We ran HISS on Co6Al3Ga5 (Pm) (remark: doubtful: it includes the strain energy of another functional's geometry) and found that its energy of mixing from Co3Ga4 and Co3Al4 in the R-3m structure is -9.176 meV/atom.